Simulation summary

Substitutional C on the O site in MgO [Fm-3m] (q = -2) was studied in r²SCAN, where its displacement of C from the lattice site equals 0.00 Å.
Substitutional C on the Al site in zincblende AlAs [F-43m] (q = +1) was studied in r²SCAN, where its displacement of C from the lattice site equals 0.00 Å.
Within r²SCAN, C on Si's site in zinc-blende GeSi [F-43m] (ordered model, neutral) is found to have a displacement of C from the lattice site of 0.00 Å.
Within r²SCAN, substitutional C on the Ga site in zincblende GaAs (q = +1) is found to have a displacement of C from the lattice site of 0.00 Å.